Calculated properties

Compound	System	Theory	Remark	Theoretical mean energy of the second-lowest minority-spin impurity band in the gap (above the valence band edge) [eV]	Theoretical bottom of the second-lowest minority-spin impurity band in the gap (above the valence band edge) [eV]	Theoretical top of the second-lowest minority-spin impurity band in the gap (above the valence band edge) [eV]	Filling of the second-lowest minority-spin impurity band in the gap [%]	Share on Sb of the second-lowest minority-spin impurity band in the gap [%]	Contribution from atoms neighbouring the Sb impurity to the second-lowest-lying minority-spin defect band in the gap [%]
4H-SiC (P63mc) with Sb on 6.25% of the C sites (3.0×10²¹ cm⁻³)	periodic array of neutral dopants, site beside 4 Si (hexagonal), at the undoped r2SCAN lattice, site symmetry 3m, no spin-orbit coupling	r²SCAN	not checked against measurements; another form is close in energy, and other methods may prefer it; the valence band edge is ill-defined	1.05	0.020	1.85	98	44	20